First-principles data

1. monoclinic AlAsSe3 (C2/m, #12): an optimally tuned hybrid with spin-orbit coupling calculated band gap 2.90 eV
2. monoclinic KGdCuWO6 (P21, #4): HSE06 energy of formation -2.24 eV per atom
3. trigonal Hf2B3Bi (P-3m1, #164): r2SCAN density 11.48 g/cm³, energy above competing phases 39 meV/atom, cohesive energy 6.40 eV/atom, states at Fermi level 0.21 per eV per atom
4. rhombohedral lithium tungsten oxide Li2WO4 (R-3, #148), start: r²SCAN: G0W0@r²SCAN least direct gap by G0W0 from r2SCAN 8.12 eV, excess of the least direct gap over the band gap by G0W0 from r2SCAN 0.00 eV
5. triclinic Co4(HPO2Cl)(H2PO2)3Cl4·4H2O (P1, #1): r²SCAN+U+rVV10 energy of formation -1.17 eV per atom
6. Sc(SH)S (P3m1): r2SCAN net moment 0.00 μB per atom
7. rhombohedral tin vanadium iodide SnV2I6 (R3m, #160), ion: I, by: vacancy, directions: 1: r²SCAN+rVV10 (on a learned potential's structures, which DFT didn't relax again where its forces were small, with any size correction from that potential's own relaxations) (remark: here with no correction for the supercell's size) migration barrier for I by vacancies along the easiest path 1.75 eV
8. Ce11BiO24 (P2/m): HSE06 calculated band gap 1.32 eV
9. triclinic Na2Ag2GaAl3O8 (P1, #1), (01-1) slab: r2SCAN (remark: may be polar) surface energy 1.29 J/m²
10. orthorhombic NaCaSbO4 (Pbcn, #60): HSE06 calculated band gap 4.44 eV
11. tetragonal LaCuOTe (P4/nmm, #129), (102) slab: r2SCAN surface energy 0.48 J/m²
12. monoclinic magnesium tin selenide MgSn2Se5 (P2/c, #13), Ag_i: r²SCAN+rVV10 (remark: in a cell of 32 atoms) volume that one added Ag atom takes up 6.8 Å³
13. NaSr2CoN3 (P21/m), neutral N vacancy: r2SCAN change of the net moment by a vacancy 1 μB
14. trigonal gallium vanadium oxide GaVO4 (P3121, #152), (10-11) slab: r²SCAN+U surface energy 0.83 J/m²
15. Bi2Pt2AuTe4 (P-3m1): r²SCAN+D4 energy of formation -0.28 eV per atom
16. orthorhombic Mg3Te2Se (Cmc21, #36): the study of doping limits (r²SCAN+rVV10, against HSE06's band edges) p-type doping limit above the valence-band top 0.31 eV, n-type doping limit below the conduction-band bottom -0.18 eV, higher doping limit 0.31 eV